At the r²SCAN+rVV10 level, the reaction O-H* + HfCl4 → O-HfCl3* + HCl on methyl-terminated amorphous SiO<sub>2</sub> with residual OH (2.8 Si-CH<sub>3</sub> and 1.4 OH per nm²), a model of SiOCH (slab cell with a surface area of 1.45 nm²) (remark: one patch of a glass that a learned potential made; the slab may have a lower form) shows a net Bader charge of the reacting O atom at the TS of -1.47 e, a net Bader charge of the reacting H atom at the TS of 0.49 e, a net Bader charge of the reacting Hf atom at the TS of 2.49 e and a net Bader charge of the reacting Cl atom at the TS of -0.54 e.
At the r²SCAN+rVV10 level, the reaction [C2H5O]* + Mo(PhEt)2 → [C2H5O]Mo(PhEt)* + PhEt (Mo(PhEt)2 = bis(ethylbenzene)molybdenum) at a full inhibitor layer of ethanol (bound by EtOH + OH* → C2H5O* + H2O; 5.4 per nm²) on amorphous Al<sub>2</sub>O<sub>3</sub> with 7.2×10¹⁴ OH/cm² (slab cell with a surface area of 1.11 nm²) (remark: an unconfirmed saddle; one patch of a glass that a learned potential made; the slab has a lower form) shows a net Bader charge of the reacting O atom at the TS of -1.31 e and a net Bader charge of the reacting Mo atom at the TS of 1.27 e.
At the r²SCAN+rVV10 level, the reaction O-H* + Hf(NMe2)4 → O-Hf(NMe2)3* + HNMe2 (Hf(NMe2)4 = tetrakis(dimethylamido)hafnium) at a full inhibitor layer of 3-hexyne (bound by hexyne + H* → C6H11*; 2.5 per nm²) on amorphous HfO2 with 6.7 OH per nm² (1.19 nm² cell) (remark: a surface atom is drawn up, over an unknown barrier; an unconfirmed saddle; one patch of a glass that a learned potential made) shows a net Bader charge of the reacting O atom at the TS of -1.32 e, a net Bader charge of the reacting H atom at the TS of 0.58 e, a net Bader charge of the reacting Hf atom at the TS of 2.47 e and a net Bader charge of the reacting N atom at the TS of -1.25 e.
At the r²SCAN+rVV10 level, the etch step *RuO + *O → RuO2(g) (the Ru is an adatom, and takes O from the terrace) on Ru(0001) + 4.0 O nm⁻² (terrace) (A = 1.01 nm² per surface cell) shows a Bader charge of the reacting O at the TS of -0.94 e.
At the r²SCAN+rVV10 level, the reaction [C2H5O]* + Ru(tmm)(CO)3 → [C2H5O]Ru(tmm)(CO)2* + CO (Ru(tmm)(CO)3 = tricarbonyl(trimethylenemethane)ruthenium) at a full inhibitor layer of ethanol (bound by EtOH + OH* → C2H5O* + H2O; 4.1 per nm²), less one molecule per cell, on amorphous TiO<sub>2</sub> with 4.1×10¹⁴ OH/cm² (slab cell with a surface area of 1.46 nm²) (remark: an unconfirmed saddle; one patch of a glass that a learned potential made) shows a net Bader charge of the reacting O atom at the TS of -1.15 e, a net Bader charge of the reacting Ru atom at the TS of 0.90 e and a net Bader charge of the reacting C atom at the TS of 1.15 e.
According to r²SCAN+rVV10, the reaction iPrOH → OiPr* + H* (by O-H scission; iPrOH = isopropanol) on bare Mo(110) slab (slab cell with a surface area of 1.12 nm²) has a net Bader charge of the reacting O atom at the TS of -1.15 e and a net Bader charge of the reacting H atom at the TS of 0.20 e.